Computed values

formula	theory	energy difference ΔE with respect to the starting configuration [eV]
Si: the Si(001) surface with 2 F added, structure b76416	PBEsol	-0.39